Simulation summary

PBEsol run on Pd in Fm3̄m, substitutional Co dopant (Co_Pd), 1 out of 27 finished: lattice parameter along the a axis = 3.864 angstrom, average of the 12 shortest interatomic distances from the doping site = 2.700 angstrom, relative change in volume per atom = -0.673 %
PET-MAD-S 1.6 (machine-learned potential) run on WC-type TaN(112̄0) surface, 4.4 Å slab finished: specific surface energy = 3.38 J m⁻²
optB88-vdW run on TiHfSe₄ in P3̄m1, Cl replacing Se (Cl_Se) (next to 3 Hf), 6.25% Cl doping finished: density of states N(E) averaged over approximately EF ± 0.4 eV = 0.380 states/eV per atom
r2SCAN run on NbTiO₄(010) surface in Pnc2, 7.0 Å slab (remark: doubtful) finished: work function = 4.36 eV